First-principles data

Formula; Case; Functional; Remark; Result
(0001) surface of β-Si3N4 with NH2 and NH coverages of 6.0 and 6.0 nm⁻²; "surface N atom (bonded to 2 H and 2 Si; donating 2 H bonds to N; 1.4 Å below the adsorbate-free surface's top heavy atom) beside intact adsorbed GeCl4, θ = 0.67 nm⁻²"; r2SCAN+rVV10; a bond of the surface opens; "bond length N-H 1.05 Å; shortest bond length N-Si 1.81 Å; longest bond length N-Si 1.82 Å; shortest hydrogen-bond length from H to its acceptor (donated to N) 1.77 Å"
a-SiO2 with OH coverage of 4.1 nm⁻²; "N atom (in a molecule with no bond to the surface; bonded to 2 H and C; accepting an H bond from O, donating an H bond to O) of intact adsorbed BuNH2, θ = 0.69 nm⁻²"; r2SCAN+rVV10; "one small patch, and a learned potential made the glass; the surface is metastable, as it has a lower form"; "bond length N-H 1.02 Å; bond length N-C 1.48 Å; hydrogen-bond length from H to its acceptor (accepted from O) 1.42 Å; hydrogen-bond length from H to its acceptor (donated to O) 2.00 Å; height above the adsorbate-free surface's top heavy atom -0.5 Å"